Calculated properties

C26H38N4NiO4 (space group No. 2) / r²SCAN+rVV10 / magnetisation: 0.039 T